First-principles data

Cd2HgSSe2 (Cmc2_1) by PET-MAD-S 1.6 (machine-learned potential) -> volume per atom 27.9 Å3/atom
HfCu2 (P6/mmm), +2.25% biaxial strain in the (0001) plane by PET-OMat-S (machine-learned potential) -> volume per atom 15.2 Å3/atom
AgSc2AsSe2 (I-4m2), +1% uniaxial strain along [100] by vdW-DF3-opt2 -> volume per atom 27.5 Å3/atom
WFe4 (I4/mmm) by DFT (PBEsol) -> magnetic moment per atom 1.67 Bohr magnetons per atom
NaCl-type cadmium sulfide, +2% biaxial strain in the (111) plane by hybrid DFT (HSE06) -> calculated bandgap energy 1.15 eV [lab value: unstrained CdS (greenockite, P63mc): band gap 2.4 eV]
Cd2HfZn3 (P4/mmm) by DFT (PBEsol) -> softest optical mode frequency at q = 0 (negative if unstable) 61.30 cm⁻¹
Cd5BeS4Se2 (Pmm2) by BEEF-vdW -> volume per atom 25.4 Å3/atom
Bi3SbS3Te3 (Pm) by PBEsol0 -> calculated lowest direct band-gap energy E_dir 1.348 eV
Zr4Mo4Al3Ga (Amm2) by DFT (PBEsol) -> volume per atom 17.7 Å3/atom
CsRbSr2P2 (P4mm) by LAK -> formation energy -0.86 eV/atom
Fr2CaCl4 (I4/mmm) by DFT (PBEsol) -> volume per atom 35.4 Å3/atom
In3GaP3As (Cm), +2.4% biaxial strain in the (001) plane, other dimensions held by hybrid DFT (HSE06) -> calculated bandgap energy 0.82 eV
Ta2Co3Cu (R-3m) by optB86b-vdW -> electronic DOS in a window of about ±0.2 eV centered on the Fermi energy 1.079 states/eV per atom
In5P3Sb2 (R3m) by DFT (PBEsol) -> formation energy -0.10 eV/atom
Al2NP (P3m1), -1% biaxial strain in the (0001) plane by hybrid DFT (HSE06) -> calculated lowest direct band-gap energy E_dir 0.532 eV
BaSr3H6Br2 (Cm) by DFT (r2SCAN) (remark: doubtful) -> average electron effective mass 0.54 m₀
BaSnN2 (I-42d) by DFT (r2SCAN) -> volume per atom 18.6 Å3/atom
ZnNbCu4 (F-43m) by WC -> electronic DOS in a window of about ±0.2 eV centered on the Fermi energy 0.846 states/eV per atom
lead fluoride (Fm-3m) by DFT (r2SCAN) -> Hill-averaged shear modulus GH 24.79 GPa, modulus of elasticity (Hill average) 67.29 GPa, elastic stiffness constant C11 114.1 GPa, elastic stiffness constant C12 60.57 GPa, elastic stiffness constant C44 23.56 GPa, highest phonon frequency at q = 0 for the cell used in the calculation 332.5 cm⁻¹ [lab value: shear modulus 22.7 GPa (β), Young's modulus 60.6 GPa (β), C11 88.8 GPa (cubic, single crystal, 300 K), C12 47.2 GPa (cubic, single crystal, 300 K), C44 24.54 GPa (fluorite, single crystal)]
HfTaGe (Ima2) by r²SCAN+D3(BJ)-ATM+SOC -> electronic DOS in a window of about ±0.2 eV centered on the Fermi energy 0.478 states/eV per atom
MgSe2 (R-3m), +3.6% biaxial strain in the (0001) plane, other dimensions held by hybrid DFT (HSE06) -> softest optical mode frequency at q = 0 (negative if unstable) 92.20 cm⁻¹
B2 PdAl (Pm-3m) by DFT (r2SCAN) -> volume per atom 14.2 Å3/atom
Pb4SnSe3Te2 (R3m) by TM (remark: doubtful: it includes the strain energy of another functional's geometry) -> formation energy -0.46 eV/atom
LiTaOsSn (F-43m) by DFT (PBEsol) -> total (electronic + ionic) dielectric constant 37.8
Cd4SO3 (Cm) by DFT (PBEsol) -> volume per atom 17.9 Å3/atom
MgY2Au (P4/mmm) by MACE-MPA-0 (machine-learned potential) -> softest optical mode frequency at q = 0 (negative if unstable) 70.71 cm⁻¹
β-lithium aluminide (Fd-3m), +0.75% biaxial strain in the (110) plane by rev-vdW-DF2 -> calculated bandgap energy 0.00 eV [lab value: unstrained LiAl (NaTl type, Fd-3m): band gap 0 eV (metallic, no gap)]
ordered GeAs0.25P0.75 (I4mm), at 6 GPa by DFT (r2SCAN) -> cell parameter a 4.979 Å, lattice constant c 11.18 Å, ρ 5.495 g cm⁻³, mean distance to the closest neighbouring atom 2.368 Å, minimum first-shell coordination distance d_min of As 2.433 Å, longest center-to-vertex distance in the As coordination polyhedron 2.537 Å
ZrMoS4 (Pm) by r²SCAN+D3(BJ) -> cell parameter a 5.907 Å, b 3.337 Å, lattice constant c 6.311 Å, ρ 4.419 g cm⁻³, mean distance to the closest neighbouring atom 2.448 Å, angle between the a and c axes of the conventional cell 107.7 °
Y2Ir2In (Immm), -1.5% biaxial strain in the (100) plane by DFT (r2SCAN) -> softest optical mode frequency at q = 0 (negative if unstable) 76.50 cm⁻¹
CuAu-ordered silver indium sulfide by r²SCAN+SOC -> formation energy -0.58 eV/atom
BeAlGaTe3Se (P1) by DFT-LDA (remark: doubtful: it includes the strain energy of another functional's geometry) -> formation energy -0.41 eV/atom